Relaxed structures from a DFT study of Mg on Si's site next to P on C's site in SiC (P63mc); 4H polytype, on the quasi-cubic site of C and the quasi-cubic site of Si

They can include metastable forms, forms that only their symmetry keeps from distorting, and reference structures, such as a clean host or a free molecule. Many lattices were held, and may come from another functional. Learned potentials proposed many of the starting structures, and made any amorphous part.

A supercell with the defect (79 C, 1 Mg, 1 P and 79 Si atoms, charge +1, net moment 2 μB), relaxed in HSE06:
160
Lattice="-6.1558 10.6622 0 7.6948 -2.6655 -10.0772 -12.3116 -5.3311 0" pbc="T T T"
Si -6.161 -5.274 -10.063
Si -7.681 -2.658 -10.073
Si 4.549 -2.683 -10.06
Si -9.184 -0.032 -10.063
Si 3.07 0.001 -10.076
Si -1.547 2.641 -10.076
Si 1.542 2.66 -10.075
Si -0.046 5.279 -10.061
P -10.814 2.644 -8.353
C -6.183 -5.284 -8.181
C -3.047 -5.286 -8.194
C -7.695 -2.664 -8.189
C -4.618 -2.662 -8.189
C 1.512 -2.662 -8.186
C 4.548 -2.67 -8.178
C -1.535 -2.642 -8.186
C -9.206 -0.043 -8.182
C -6.15 0 -8.188
C -3.076 -0.005 -8.185
C 0.003 0.006 -8.187
C 3.074 0 -8.185
C -1.543 2.641 -8.185
C -7.639 2.671 -8.194
C -4.594 2.663 -8.187
C 1.54 2.666 -8.185
C -6.156 5.333 -8.189
C -3.087 5.325 -8.186
C -0.038 5.275 -8.179
Si -0.015 -3.554 -7.559
Si -3.064 -3.522 -7.562
Si -4.614 -0.889 -7.561
Si -1.532 -0.877 -7.553
Si 1.529 -0.886 -7.555
Si 4.606 -0.886 -7.55
Si -6.118 1.778 -7.558
Si -3.076 1.764 -7.555
Si 0.002 1.772 -7.554
Si 3.078 1.778 -7.558
Si -7.688 4.447 -7.553
Si -4.624 4.437 -7.558
Si -1.57 4.401 -7.553
Si -3.131 7.102 -7.553
Si -4.613 -6.024 -7.516
Si -6.169 -3.524 -7.548
Si -7.674 -0.912 -7.549
Si -9.062 1.687 -7.517
Si 1.537 4.435 -7.55
Si -0.194 6.997 -7.484
C -7.689 -6.226 -5.665
C -9.232 -3.553 -5.666
C -3.084 -3.551 -5.668
C -6.16 -3.55 -5.657
C -10.775 -0.879 -5.665
C -7.693 -0.892 -5.658
C -4.623 -0.892 -5.668
C -1.536 -0.883 -5.651
C 1.535 -0.886 -5.654
C -6.151 1.776 -5.661
C -3.08 1.773 -5.661
C 0.001 1.776 -5.653
C -7.697 4.443 -5.659
C -4.621 4.44 -5.661
C -1.548 4.438 -5.664
C -6.163 7.107 -5.664
C -3.087 7.103 -5.664
C -12.343 1.759 -5.628
C -9.215 1.769 -5.649
C -10.773 4.463 -5.649
Si -9.224 -5.332 -5.051
Si -10.768 -2.654 -5.05
Si -1.547 -2.668 -5.054
Si -3.088 -0.004 -5.054
Si -10.776 2.664 -5.062
Si -1.542 2.668 -5.052
Si -4.619 7.993 -5.053
Si -6.162 -5.322 -5.026
Si -7.696 -2.665 -5.03
Si -4.62 -2.663 -5.037
Si -9.23 -0.007 -5.027
Si -6.155 0 -5.038
Si 0.003 0.004 -5.021
Si -7.68 2.671 -5.028
Si -4.615 2.665 -5.037
Si -9.224 5.34 -5.03
Si -6.156 5.331 -5.039
Si -3.084 5.328 -5.04
Si -0.008 5.315 -5.02
Si -1.557 7.998 -5.02
C -9.203 -5.34 -3.178
C -10.765 -2.637 -3.178
C -6.162 -0.001 -3.15
C -3.103 -0.011 -3.168
C -10.773 2.663 -3.167
C -1.541 2.685 -3.168
C -3.076 5.332 -3.153
C -7.715 7.98 -3.168
C -4.6 7.985 -3.17
C -7.695 -2.666 -3.143
C -4.619 -2.668 -3.148
C -12.313 -0.004 -3.14
C -9.231 0.006 -3.147
C 0.009 0.005 -3.077
C -13.852 2.665 -3.14
C -7.69 2.669 -3.145
C -4.617 2.665 -3.146
C -12.304 5.33 -3.146
C -9.233 5.327 -3.148
C -6.154 5.331 -3.148
Si -1.601 0.922 -2.586
Si -6.156 8.814 -2.586
Si -10.67 -4.384 -2.539
Si -7.678 -4.442 -2.511
Si -12.304 -1.777 -2.522
Si -9.225 -1.763 -2.511
Si -6.157 -1.776 -2.517
Si -3.085 -1.782 -2.526
Si -13.849 0.888 -2.517
Si -10.771 0.89 -2.522
Si -7.695 0.894 -2.519
Si -4.633 0.889 -2.522
Si -9.235 3.549 -2.524
Si -15.383 3.56 -2.523
Si -12.306 3.554 -2.521
Si -6.153 3.556 -2.516
Si -3.083 3.562 -2.524
Si -10.767 6.217 -2.518
Si -7.697 6.206 -2.52
Si -4.611 6.212 -2.525
C -10.537 -4.309 -0.723
C -1.812 1.038 -0.709
C -6.161 8.572 -0.71
C -12.301 -1.778 -0.625
C -6.152 -1.773 -0.621
C -9.205 -1.726 -0.619
Mg 0.028 0.015 -0.639
C -13.844 0.892 -0.622
C -10.772 0.892 -0.626
C -7.695 0.907 -0.625
C -4.655 0.891 -0.624
C -9.236 3.543 -0.628
C -15.381 3.563 -0.625
C -12.301 3.554 -0.624
C -6.154 3.558 -0.621
C -3.093 3.575 -0.627
C -13.792 6.219 -0.62
C -10.752 6.217 -0.623
C -7.706 6.184 -0.624
C -4.604 6.197 -0.628
C -9.235 8.882 -0.624
Si -7.69 -2.664 -0.005
Si -10.729 -2.647 -0.022
Si -12.305 0.004 -0.004
Si -9.225 0.024 -0.001
Si -6.182 -0.002 0.001
Si -13.84 2.669 -0.004
Si -10.772 2.66 -0.001
Si -7.694 2.671 -0.002
Si -12.284 5.329 -0.001
Si -15.349 5.358 -0.022
Si -10.782 7.988 -0.001

A supercell with the defect (79 C, 1 Mg, 1 P and 79 Si atoms, charge +1), relaxed in HSE06:
160
Lattice="-6.1558 10.6622 0 7.6948 -2.6655 -10.0772 -12.3116 -5.3311 0" pbc="T T T"
Si 4.632 -2.602 -10.064
Si 0.005 0.005 -10.075
Si -4.664 2.62 -10.073
Si -1.497 2.634 -10.056
Si 0.069 5.318 -10.056
P -3.035 5.317 -8.351
C -6.15 -5.308 -8.186
C -3.1 -5.327 -8.188
C -7.692 -2.67 -8.186
C -4.613 -2.659 -8.189
C -1.541 -2.666 -8.189
C 1.516 -2.628 -8.195
C 4.651 -2.614 -8.18
C -9.206 -0.001 -8.189
C -6.157 -0.02 -8.188
C -3.075 0.001 -8.186
C 0.002 -0.001 -8.189
C 3.077 0.002 -8.191
C -4.644 2.616 -8.189
C -1.504 2.62 -8.174
C -10.77 2.668 -8.187
C -7.7 2.663 -8.193
C 1.548 2.665 -8.186
C -6.208 5.333 -8.2
C 0.07 5.331 -8.173
Si -4.626 -6.216 -7.559
Si -3.084 -3.551 -7.56
Si -0.005 -3.554 -7.56
Si -6.147 -3.541 -7.555
Si -7.687 -0.899 -7.556
Si -4.613 -0.892 -7.556
Si -1.537 -0.89 -7.562
Si 1.527 -0.869 -7.558
Si 4.631 -0.848 -7.554
Si -6.181 1.744 -7.56
Si -9.232 1.775 -7.559
Si -3.077 1.769 -7.552
Si 3.082 1.774 -7.561
Si -7.731 4.442 -7.567
Si 0.025 1.747 -7.546
Si -4.786 4.348 -7.52
Si -1.349 4.341 -7.479
Si 1.592 4.439 -7.546
Si 0.014 7.115 -7.545
Si -3.076 7.302 -7.511
C -7.699 -6.215 -5.666
C -9.24 -3.559 -5.672
C -3.082 -3.551 -5.657
C -6.153 -3.549 -5.653
C -10.761 -0.891 -5.655
C -7.694 -0.891 -5.665
C -4.615 -0.889 -5.655
C -1.537 -0.888 -5.666
C 1.536 -0.888 -5.662
C -12.311 1.776 -5.654
C -9.235 1.775 -5.663
C -6.161 1.778 -5.672
C -3.077 1.786 -5.663
C 0.004 1.771 -5.656
C -10.777 4.442 -5.665
C -7.698 4.44 -5.673
C -4.635 4.431 -5.652
C -6.15 7.104 -5.667
C -1.506 4.428 -5.623
C -3.076 7.13 -5.646
Si -6.162 -5.332 -5.054
Si -7.706 -2.669 -5.053
Si -1.531 -2.667 -5.059
Si -6.158 0.008 -5.052
Si -3.075 0.008 -5.056
Si -9.23 5.328 -5.059
Si -3.074 5.33 -5.061
Si -10.769 -2.668 -5.035
Si -4.616 -2.662 -5.025
Si -12.288 0.004 -5.016
Si -9.225 0.001 -5.033
Si 0.001 -0.002 -5.035
Si 3.074 0.003 -5.039
Si -13.841 2.676 -5.028
Si -10.769 2.667 -5.038
Si -7.697 2.666 -5.044
Si -4.623 2.655 -5.031
Si -1.53 2.653 -5.019
Si -6.167 5.333 -5.033
Si -4.623 8.005 -5.029
C -9.239 -5.334 -3.15
C -7.725 -2.677 -3.181
C -6.16 0.025 -3.18
C -3.073 0.024 -3.171
C -7.694 2.669 -3.156
C -12.333 5.315 -3.174
C -9.215 5.319 -3.175
C -3.078 5.328 -3.167
C -7.67 7.988 -3.171
C -10.782 -2.668 -3.15
C -4.624 -2.662 -3.079
C -12.305 0.003 -3.138
C -9.233 0.001 -3.145
C -0.001 -0.002 -3.145
C -13.851 2.661 -3.147
C -10.771 2.666 -3.148
C -4.619 2.664 -3.148
C -1.539 2.666 -3.141
C -6.156 5.331 -3.148
C -4.612 7.995 -3.147
Si -3.014 -1.74 -2.588
Si -10.777 6.144 -2.588
Si -10.774 -4.441 -2.518
Si -7.703 -4.441 -2.53
Si -12.313 -1.775 -2.516
Si -9.249 -1.777 -2.517
Si -6.253 -1.725 -2.545
Si -13.852 0.884 -2.523
Si -10.768 0.891 -2.513
Si -7.699 0.898 -2.52
Si -4.621 0.89 -2.527
Si -1.531 0.898 -2.517
Si -12.315 3.541 -2.522
Si -9.229 3.547 -2.526
Si -15.386 3.554 -2.52
Si -6.157 3.553 -2.521
Si -3.08 3.555 -2.523
Si -7.69 6.218 -2.527
Si -4.612 6.218 -2.524
Si -6.14 8.887 -2.52
C -6.384 -1.65 -0.73
C -2.795 -1.619 -0.712
C -10.77 5.905 -0.721
C -10.774 -4.439 -0.623
C -12.323 -1.767 -0.624
C -9.287 -1.778 -0.624
C -13.858 0.877 -0.627
C -10.775 0.892 -0.62
C -7.716 0.925 -0.626
C -4.621 0.887 -0.628
C -1.517 0.92 -0.623
C -12.328 3.519 -0.627
C -9.229 3.539 -0.629
C -15.379 3.555 -0.625
C -6.156 3.558 -0.625
C -3.085 3.555 -0.626
C -13.854 6.224 -0.632
C -7.688 6.222 -0.623
C -4.61 6.219 -0.625
Mg -10.787 8.005 -0.63
C -6.113 8.889 -0.624
Si -12.304 -5.326 0.001
Si -10.8 -2.662 -0.001
Si -13.853 -2.64 0.001
Si -7.733 -2.645 -0.026
Si -12.315 0.004 -0.003
Si -9.241 0 -0.006
Si -6.185 0.012 -0.019
Si -13.862 2.643 -0.001
Si -16.902 2.659 0
Si -10.776 2.66 0
Si -4.622 2.667 -0.005
Si -15.395 5.331 -0.006
Si -6.143 5.328 0
Si -3.079 5.324 0
